{"compound": "In₂O₃ bulk", "space_group": "Ia-3", "system": "etch reaction 1/2 In2O3(s) + 3 HCl(g) + N2H4(g) → InCl3(N2H4)(g) + 1.5 H2O(g)", "method": "rev-vdW-DF2//r2SCAN+rVV10", "remark": "only r2SCAN+rVV10 has a lab check's verdict; the last uptake includes an O atom's return to its site", "energy change of the overall reaction per etched atom [eV]": -1.58}
{"compound": "(0001) surface of fluorinated α-Al₂O₃, 10.2 F atoms/nm²", "system": "reaction Al* + 3 F* + PMe3(g) → Al vacancy + AlF3(PMe3)(g) at a top Al atom (originally bonded to 3 F and 3 O), in a rebuilt form of the surface, 1.37 nm² cell", "method": "r2SCAN+rVV10", "remark": "not checked against measurements; the starting site has a lower form; the surface has many rebuilt forms, and lower ones may exist", "energy change of the overall reaction per etched atom [eV]": 3.05}
{"compound": "amorphous AlF3", "system": "reaction Al* + 3 F* + HI(g) → Al vacancy + AlF2I(g) + HF(g) at a top Al atom (originally bonded to 5 F), 1.39 nm² cell", "method": "r2SCAN+rVV10", "remark": "this method missed its lab check on which materials etch; one site of one small amorphous model", "energy change of the overall reaction per etched atom [eV]": 4.71}
{"compound": "chlorinated monoclinic HfO2(-111), with 9.2 Cl per nm²", "system": "reaction Hf* + 4 Cl* + PMe3(g) → Hf vacancy + HfCl4(PMe3)(g) at a top Hf atom (originally bonded to 4 O and 3 Cl), 1.31 nm² cell", "method": "RPBE//r2SCAN+rVV10", "remark": "not checked against measurements; includes the strain of a crowded layer; may include a rearrangement of the surface", "energy change of the overall reaction per etched atom [eV]": -2.98}
{"compound": "bulk ZnO", "space_group": "P63mc", "system": "etch reaction ZnO(s) + 2 HCl(g) + PMe3(g) → ZnCl2(PMe3)(g) + H2O(g)", "method": "HSE06-D3(BJ)//r2SCAN+rVV10", "remark": "only r2SCAN+rVV10 has a lab check's verdict", "energy change of the overall reaction per etched atom [eV]": -1.15}
{"compound": "CoCl2(10-14)", "system": "reaction Co* + 2 Cl* + TMEDA(g) → Co vacancy + CoCl2(TMEDA)(g) (TMEDA = tetramethylethylenediamine) at a top Co atom (originally bonded to 5 Cl), 1.49 nm² cell", "method": "ωB97M-V//r2SCAN+rVV10", "remark": "not checked against measurements", "energy change of the overall reaction per etched atom [eV]": 0.76}
{"compound": "CuCl₂(001) facet", "system": "reaction Cu* + 2 Cl* + 2 CH3OH(g) → Cu vacancy + Cu(OCH3)2(g) + 2 HCl(g) at a top Cu atom (originally bonded to 4 Cl), 1.67 nm² cell", "method": "r2SCAN+rVV10", "remark": "this method missed its lab check on which materials etch; a lower magnetic state may exist", "energy change of the overall reaction per etched atom [eV]": 4.92}
{"compound": "YF₃ bulk", "space_group": "Pnma", "system": "etch reaction YF3(s) + HCOOH(g) → YF2(HCOO)(g) + HF(g)", "method": "rev-vdW-DF2//r2SCAN+rVV10", "remark": "only r2SCAN+rVV10 has a lab check's verdict", "energy change of the overall reaction per etched atom [eV]": 3.77}
{"compound": "β-ZrF₄(100) surface", "system": "reaction Zr* + 4 F* + 2 Sn(acac)2(g) → Zr vacancy + ZrF2(acac)2(g) + 2 SnF(acac)(g) at a top Zr atom (originally bonded to 6 F), 1.54 nm² cell", "method": "ωB97M-V//r2SCAN+rVV10", "remark": "r2SCAN+rVV10 missed its lab check on which materials etch", "energy change of the overall reaction per etched atom [eV]": 2.59}
{"compound": "m-HfO₂(-111) fluorinated to 18.3 F per nm²", "system": "reaction Hf* + 4 F* + 2 HNMe2(g) → Hf vacancy + HfF2(NMe2)2(g) + 2 HF(g) at a top Hf atom (originally bonded to already come out onto the surface, 6.3 Å from its site, and has 6 F), in a rebuilt form of the surface, 1.31 nm² cell", "method": "ωB97M-V//r2SCAN+rVV10", "remark": "r2SCAN+rVV10 missed its lab check on which materials etch; the surface has many rebuilt forms, and lower ones may exist; the surface is metastable, as it has a lower form", "energy change of the overall reaction per etched atom [eV]": 5.20}
{"compound": "β-ZrF₄(100) surface", "system": "reaction Zr* + 4 F* + CH3OH(g) → Zr vacancy + ZrF3(OCH3)(g) + HF(g) at a top Zr atom (originally bonded to 6 F), 1.54 nm² cell", "method": "RPBE//r2SCAN+rVV10", "remark": "r2SCAN+rVV10 missed its lab check on which materials etch", "energy change of the overall reaction per etched atom [eV]": 1.07}
{"compound": "MgCl₂ bulk", "space_group": "R-3m", "system": "etch reaction MgCl2(s) + 2 C2H6(g) → Mg(C2H5)2(g) + 2 HCl(g)", "method": "ωB97M-V//r2SCAN+rVV10", "remark": "only r2SCAN+rVV10 has a lab check's verdict", "energy change of the overall reaction per etched atom [eV]": 7.59}
{"compound": "amorphous HfF₄", "system": "reaction Hf* + 4 F* + 4 HCOOH(g) → Hf vacancy + Hf(HCOO)4(g) + 4 HF(g) at a top Hf atom (originally bonded to 6 F), 1.39 nm² cell", "method": "RPBE//r2SCAN+rVV10", "remark": "r2SCAN+rVV10 missed its lab check on which materials etch; one site of one small amorphous model", "energy change of the overall reaction per etched atom [eV]": 2.42}
{"compound": "MgF₂ bulk", "space_group": "P42/mnm", "system": "etch reaction MgF2(s) + DME(g) → MgF2(DME)(g) (DME = 1,2-dimethoxyethane)", "method": "r2SCAN+rVV10", "energy change of the overall reaction per etched atom [eV]": 2.55}
{"compound": "InF₃(01-12) facet", "system": "reaction In* + 3 F* + Hhfac(g) → In vacancy + InF2(hfac)(g) + HF(g) at a top In atom (originally bonded to 6 F), 1.17 nm² cell", "method": "r2SCAN+rVV10", "remark": "this method missed its lab check on which materials etch", "energy change of the overall reaction per etched atom [eV]": 4.26}
{"compound": "fivefold site of GaF₃(01-12)", "system": "reaction Ga* + 3 F* + 2 CH4(g) → Ga vacancy + GaF(CH3)2(g) + 2 HF(g) at a top Ga atom (originally bonded to 5 F), 2.01 nm² cell", "method": "rev-vdW-DF2//r2SCAN+rVV10", "remark": "r2SCAN+rVV10 missed its lab check on which materials etch", "energy change of the overall reaction per etched atom [eV]": 5.21}
{"compound": "bulk ScF3", "space_group": "Pm-3m", "system": "etch reaction ScF3(s) + TMEDA(g) → ScF3(TMEDA)(g) (TMEDA = tetramethylethylenediamine)", "method": "ωB97M-V//r2SCAN+rVV10", "remark": "only r2SCAN+rVV10 has a lab check's verdict", "energy change of the overall reaction per etched atom [eV]": 1.41}
{"compound": "SrF₂(111) facet", "system": "reaction Sr* + 2 F* + 2 H(Me2amd)(g) → Sr vacancy + Sr(Me2amd)2(g) + 2 HF(g) (Me2amd = N,N'-dimethylacetamidinate) at a top Sr atom (originally bonded to 7 F), 1.29 nm² cell", "method": "ωB97M-V//r2SCAN+rVV10", "remark": "r2SCAN+rVV10 missed its lab check on which materials etch", "energy change of the overall reaction per etched atom [eV]": 7.67}
{"compound": "bulk LaF3", "space_group": "P-3c1", "system": "etch reaction LaF3(s) + 3 H(Me2amd)(g) → La(Me2amd)3(g) + 3 HF(g) (Me2amd = N,N'-dimethylacetamidinate)", "method": "r2SCAN+rVV10", "energy change of the overall reaction per etched atom [eV]": 6.36}
{"compound": "fluorinated β-Ga₂O₃(010) with 11.6×10¹⁴ F/cm²", "system": "reaction Ga* + 3 F* + 3 CH3OH(g) → Ga vacancy + Ga(OCH3)3(g) + 3 HF(g) at a top Ga atom (originally bonded to 3 F and 2 O), 1.37 nm² cell", "method": "RPBE//r2SCAN+rVV10", "remark": "r2SCAN+rVV10 missed its lab check on which materials etch; the surface is metastable, as it has a lower form", "energy change of the overall reaction per etched atom [eV]": 3.19}
{"compound": "ZnF2(110)", "system": "reaction Zn* + 2 F* + 2 HCl(g) → Zn vacancy + ZnCl2(g) + 2 HF(g) at a top Zn atom (originally bonded to 5 F), 1.65 nm² cell", "method": "ωB97M-V//r2SCAN+rVV10", "remark": "r2SCAN+rVV10 missed its lab check on which materials etch", "energy change of the overall reaction per etched atom [eV]": 2.50}
{"compound": "CaF2(111)", "system": "reaction Ca* + 2 F* + Hacac(g) → Ca vacancy + CaF(acac)(g) + HF(g) at a top Ca atom (originally bonded to 7 F), 1.52 nm² cell", "method": "ωB97M-V//r2SCAN+rVV10", "remark": "r2SCAN+rVV10 missed its lab check on which materials etch", "energy change of the overall reaction per etched atom [eV]": 5.95}
{"compound": "amorphous AlOF", "system": "reaction Al* + 3 F* + 2 HNMe2(g) → Al vacancy + AlF(NMe2)2(g) + 2 HF(g) at a top Al atom (originally bonded to 4 F and 2 O), in a rebuilt form of the surface, 1.39 nm² cell", "method": "RPBE//r2SCAN+rVV10", "remark": "r2SCAN+rVV10 missed its lab check on which materials etch; one site of one small amorphous model", "energy change of the overall reaction per etched atom [eV]": 5.15}